revM11 predicts that N substituting for O (site 1 of 3) in V3O7 (Pmmn) (1 in 28) (remark: doubtful) has a theoretical widest band gap in the vicinity of the Fermi level of 8.135 eV and a theoretical HOMO-LUMO gap of 8.135 eV. HSE06 predicts that the point defect Cu_Cd (site 1 of 3) in ordered CdS0.6Se0.4 (C2) (1 of 15 replaced) has a theoretical widest band gap in the vicinity of the Fermi level of 0.839 eV, a theoretical HOMO-LUMO gap of 0.795 eV, a total spin moment m_s of the cell of 1 Bohr magnetons and a largest atomic spin magnetic moment of 0.472 Bohr magnetons. HSE06 gives RbScTl2Cl6 (R3) a theoretical widest band gap in the vicinity of the Fermi level of 4.860 eV and a theoretical HOMO-LUMO gap of 4.860 eV. optB86b-vdW gives the point defect Te_Se (site 1 of 6) in a sheet of ordered W0.2Mo0.8S0.8Se1.2 (1 of 12 replaced) a theoretical widest band gap in the vicinity of the Fermi level of 1.651 eV and a theoretical HOMO-LUMO gap of 1.651 eV. HSE06 predicts that Ag2S2O7 (P-1) has a theoretical widest band gap in the vicinity of the Fermi level of 3.941 eV and a theoretical HOMO-LUMO gap of 3.941 eV. PBEsol predicts that the point defect Mg_Sr (6-fold site) in Sr3SiO5 (P4/ncc) (1 of 12 replaced) has a theoretical widest band gap in the vicinity of the Fermi level of 3.521 eV and a theoretical HOMO-LUMO gap of 3.521 eV. HSE06 gives the point defect Ge_As (site 1 of 5) in ordered In0.25Al0.75As (P-4m2) (doped with 3.12% germanium) a theoretical widest band gap in the vicinity of the Fermi level of 0.977 eV, a theoretical HOMO-LUMO gap of 0.000 eV and a largest atomic spin magnetic moment of 0.226 Bohr magnetons. HSE06 predicts that S substituting for As (site 3 of 4) in Al4As3Sb (Cm) (1 in 12) has a theoretical widest band gap in the vicinity of the Fermi level of 1.187 eV and a theoretical HOMO-LUMO gap of 0.000 eV.